{"compound": "Si", "system": "point defect Hf_i, charge 0, spin 1, about C3v symmetry, nucleus: Si with 4 Si at 2.35 to 2.36 Å, 5.95 Å from the atom with the most spin, mean of 6 alike", "method": "hybrid DFT (HSE06)", "remark": "the ground state is unsure; sensitive to the k-mesh", "∫(ρ↑ − ρ↓) dV over the atom's Voronoi cell [electrons]": 0.007, "l = 0 projected spin population in the atom's PAW sphere [electrons]": 0.001, "p-orbital spin population in the atom's PAW sphere [electrons]": 0.002}